Calculated properties

We ran r2SCAN+rVV10 on a single Co atom adsorbed on the Cu(111) surface at 1/4 ML I coverage (remark: the added element's arrangement is assumed) and found that its minimum adatom–Cu distance at the TS of the lowest-barrier hop is 2.41 Å, its height above the topmost atom of the clean surface at the saddle point of the lowest-barrier hop is -0.30 Å, its QTAIM (Bader) charge at the saddle point of the lowest-barrier hop is 0.47 e and its magnitude of the adatom's Hirshfeld spin moment at the transition state of the lowest-barrier hop is 1.95 Bohr magnetons.
When an As dangling bond (backed by three Ga) near the interface of HfO$_2$ on GaAs(110) (1.2 Å into the GaAs from interface 2, the lower (110) face of GaAs against HfO2, total charge 0, reaction: As• + NH3 → As-NH2 + H) is calculated with HISS (remark: one path at one site in one model; the released atom ends up bonded, not free; not checked against measurements), the initial-state energy relative to the isolated neutral dangling bond and gas-phase NH$_3$ is -0.30 eV, the E$_{TS}$ − E(DB⁰) − E(NH$_3$, gas) is 2.19 eV and the final-state energy relative to the isolated neutral dangling bond and gas-phase NH$_3$ is 1.86 eV.
When heavily doped GaAs (F-43m) with 1.56% substitution of As by Sb ([Sb] = 3.4×10²⁰ cm⁻³) (periodic dopant array, charge state q = 0, cell fixed to the undoped r2SCAN lattice, local symmetry -43m) is calculated with DFT (r2SCAN) (remark: not checked against measurements), the avg. NN bond length at the Sb atom is 2.584 Å, the Sb displacement from the substitutional site is 0.00 Å and the avg. NN bond length of the replaced host atom (undoped) is 2.454 Å.
We ran HSE06//r2SCAN+rVV10 on a single Al adatom on monolayer MoSe2 (remark: the same calculation in r2SCAN+rVV10 missed its lab check on barriers) and found that its E$_a$ for hopping along the fast-diffusion direction is 0.250 eV.
When a Pt–Te defect pair (Pt$_{Si}$–Te$_{Si}$) in Si (lowest formation energy configuration for each q) is calculated with DFT (r2SCAN) (remark: the spin is unsure), the (+/0) donor level above the valence band is 0.45 eV, the ∂(ε(+1/0) − E$_{VBM}$)/∂P is -2 meV/GPa and the pressure coefficient of E$_C$ − ε(+1/0) is -15 meV/GPa.
When the reaction Si3H8* → SiH3SiH2SiH2* + H* on Co/Si-terminated CoSi(100) precovered with 1.3 iPr-amd per nm² (1.56 nm² cell, iPr-amd: N,N'-diisopropylacetamidinate) is calculated with RPBE//rev-vdW-DF2 (remark: an adsorbate has partly split; an adsorbed state may be short-lived; it may split as it lands; no saddle, as the path falls straight to the products), the barrier along the proposed path, relative to the adsorbed reactant is 0.19 eV.
We ran DFT (r2SCAN) on an In atom (bonded to 5 O and 1 H; to 6 O without the defect; 2.26 Å from the defect) at an O vacancy holding one H (charge +1; as H on metal; the missing O was bonded to 3 In and 1 Ga; nearest metals Ga at 1.9 Å, In at 2.3 Å, In at 2.6 Å, In at 2.7 Å and Ga at 3.6 Å) in amorphous In-Ga oxide (In:Ga = 1:1) (remark: not checked against measurements; a learned potential made the glass; without the cell's charged background, about 0.2 eV higher per unit of positive charge; with the core hole its sign may differ) and found that its initial-state indium 1s core-electron binding energy minus its mean value in the film without defects is 0.26 eV and its initial-state In 1s core-level binding energy shift relative to the same atom in the defect-free structure is 0.50 eV.
When In on Ga's site next to S on O's site in beta-Ga2O3 (C2/m) (charge +1, spin 1/2, on the O site with 3 Ga at a mean 1.91 Å and the Ga site with 6 O at a mean 2.00 Å, about C1 symmetry, nucleus: O with 3 Ga at 1.89 to 2.09 Å, 2.39 Å from the atom with the most spin) is calculated with r2SCAN on HSE06 geometries (remark: this charge is never the stable one; in a test radical the isotropic part was over 25% off the all-electron value), the isotropic ¹⁷O HFCC is -109 MHz and the anisotropic part b of the ¹⁷O hyperfine interaction (A∥ = a$_{iso}$ + 2b) is -55.9 MHz.
When a bilayer of GaSe-type Ga2SSe (S-Ga-Ga-Se from the bottom) on GaS in AbbA CbbC stacking (sites labeled bottom to top, uppercase for anions and lowercase for cations, strained to the same lattice parameter) is calculated with optB86b-vdW (remark: not checked against measurements), the valence band edge E$_v$ relative to the vacuum above the top surface is -5.800 eV and the CBM energy referenced to the top-surface vacuum level is -3.892 eV.
When an ordered monolayer of the thiol C12H23F3S (R-SH → RS* + H*, R = 12,12,12-trifluorododecyl, H* on a surface anion) on bare monoclinic ZrO2(-111) (4.51 molecules per nm², 2 per cell) is calculated with optB88-vdW on rev-vdW-DF2 geometries (remark: this kind of calculation missed its lab check; such changes were mostly too negative; protons moved, so the layer isn't quite the equation's product), the surface-dipole contribution to the work function change on coating (vacuum-level step, no band bending) is 0.88 eV.
When the NO adsorbate on Ru(0001) with an existing adlayer of 1.9 C5H4Me per nm² (slab area 1.59 × 10⁻¹⁴ cm² per cell) is calculated with rev-vdW-DF2, the smallest bond length between N of the adsorbate and Ru of the surface is 2.03 Å and the adsorbate N–O bond length is 1.25 Å.
We ran r2SCAN+rVV10 on antipolar orthorhombic (Pbca) Hf$_{0.5}$Zr$_{0.5}$O$_2$ doped with 6.25 cat.% Na, charge-compensated by oxygen vacancies on 4.69% of the O sites (fully relaxed Hf$_{15}$Zr$_{15}$Na$_2$O$_{61}$ supercell, one special quasi-random structure) and found that its V/N$_{cation}$ is 33.50 Å³.
We ran r2SCAN+rVV10 on the band of the wag of NH2 bonded to Si (one mode per cell) at the reacting site before the step N-H* + HfCl4 → N-HfCl3* + HCl on a-Si$_3$N$_4$ surface (4.3 NH$_2$ nm⁻², 4.3 NH nm⁻²) (computational cell 1.2 nm² in area) (remark: not checked against measurements; one small patch, and a learned potential made the glass) and found that its IR intensity per cell from the dynamic dipole normal to the surface is 30 km/mol.
When the elementary step NiCl$_2$* → NiCl* + Cl* on the Si termination of NiSi$_2$(111) at 6.1 nm⁻² I precoverage (slab area 1.15 × 10⁻¹⁴ cm² per cell) is calculated with RPBE//rev-vdW-DF2 (remark: further bonds break past the saddle), the ΔE$_a$,app (covered − clean), with gas-phase reference states is 0.86 eV.
When an interstitial Y atom in phosphosilicate glass with P/Si ratio 1/8 (charge +2, Fermi level at the gap centre, ⟨lowest-energy site⟩ averaged over the simulation cells) is calculated with DD-PBE0 on r2SCAN geometries (remark: not checked against measurements; the glass is a bond-switching model; charge or spin leaves the guest in some cells), the dissolution energy with respect to a free Y atom is -6.11 eV.
When a shorted metal-ferroelectric-metal structure of Pca2_1 HfO$_2$(001) with Ti-terminated TiN(111) as top and bottom electrodes (8 cation planes thick, rock-salt TiN strained to fit the film, abrupt single-domain model, polarization counted from cubic fluorite, with 1/2 O removed and 1/2 F added for each outermost cation at its top interface, polarized away from the top interface, at the interface that the polarization points away from) is calculated with r2SCAN+rVV10 (remark: not checked against measurements), the greatest out-of-plane protrusion of the film's O atoms past its interfacial cation layer is 1.65 Å.